DFT results

Calculations on the (010) facet of AlNaK2As2 (space group Ibam) (film thickness 15.1 Å) with HSE06@PBE yield a computed direct band gap of 1.532 eV.